DFT results

Calculations on the tetragonal P42/nmc phase of ZrO2 with Al (6.25% of cation sites) and Ge (3.12% of cation sites), charge-balanced by vacancies on 1.56% of the O sublattice (fully relaxed Zr29Al2GeO63 supercell, one special quasi-random structure) with DFT-r2SCAN (remark: not checked against measurements) yield a shortest edge of the pseudocubic cell of 5.084 Å, a middle edge of the pseudocubic cell of 5.084 Å and a longest edge of the pseudocubic cell of 5.209 Å.
Calculations on the Mg_i defect in diamond cubic Si (space group Fd-3m) (lowest-energy configuration for each charge state) with DD-r2SCAN yield an isotropic principal value of the elastic dipole (positive if it expands the crystal) (charge +1, Fermi level at the valence band top) of 7.5 eV.